DFT results

With DFT-r2SCAN, we obtain for Ba2SrTi3O9 [Cmmm] (-2% biaxial strain in the (001) plane) a cell volume per atom of 12.2 A^3/atom.

With optB88-vdW, we obtain for SnPtS2Se2 [P2/m] a lowest zone-center optical phonon frequency (negative if imaginary) of 92.35 cm⁻¹.

Calculations on K2NbO6Ta [R3m] with PW91 yield a computed lowest direct band-gap energy E_dir of 2.108 eV.

With PET-OMat-S (machine-learned potential), we obtain for AlPPd2Ti2 [R3m] a bulk modulus B_0 of 136 GPa.

Calculations on In2MoO6 [P-31m] with DFT-PBEsol yield an E_form of -1.72 eV atom⁻¹.

With DFT-PBE, we obtain for O5SiW [Pm] (+1.5% biaxial strain in the (001) plane, other dimensions held) (remark: doubtful) a m_e* of 1.62 mₑ.

Calculations on S2SnZn [P-6m2] with GLLB-SC yield a direction-averaged hole mass m_h (harmonic mean) of 0.507 mₑ.

Calculations on ZB AsGa with DFT-r2SCAN yield a bulk modulus B_0 of 74 GPa. Experiment gives it a bulk modulus of 75 GPa (cubic).

With rev-vdW-DF2, we obtain for ClCu2I [Amm2] a ρ of 5.810 g/cm^3, a mean nearest-neighbour (NN) spacing of 2.508 Å, a lattice parameter along the a axis of 3.875 Å, a unit cell dimension b of 3.930 Å, a c of 10.86 Å and an average Cu-site bond length (first coordination sphere) of 2.876 Å.

Calculations on CRu3Sc [Pm-3m] with DFT-PBE yield an average DOS within approximately ±0.2 eV of the Fermi level of 0.683 states/eV per atom, a G_VRH of 141.3 GPa, a polycrystalline Young's modulus (Hill) of 354.1 GPa, a C11 of 472.8 GPa, a C12 of 121.6 GPa and a C44 of 122.2 GPa.

Calculations on fluorite-type CoSi2 [Fm-3m] with rev-vdW-DF2 yield an average DOS within approximately ±0.2 eV of the Fermi level of 0.352 states/eV per atom and a mean carrier speed at the Fermi energy of 7.328 10⁵ m/s.

With MEAM (force field), we obtain for w-AlN (-0.5% biaxial strain in the (0001) plane) a strain energy E_s of 0.582 meV per atom and a mean in-plane stress σ_∥ (positive = tensile) of -1.815 GPa.